Computed values

We ran TASK on CH3Cl [Cmc21] (at 6 GPa) and found that its computed minimum vertical band gap is 7.307 eV. When HfZrGe2O8 [I-4m2] (-0.8% biaxial strain in the (100) plane) is calculated with DFT-PBEsol (remark: without LO-TO splitting), the highest Γ-point phonon frequency is 904 cm⁻¹. We ran DFT-HSE06 on zinc-blende BeS [F-43m] (+2% uniaxial strain along [001]) and found that its computed electronic band gap is 4.06 eV. In the lab, unstrained BeS (F-43m) shows a band gap of 5.5 eV. When V$_2$MoFe [Fm$\bar{3}$m, No. 225] is calculated with r²SCAN-L, the average volume per atom is 13.0 Å³/atom.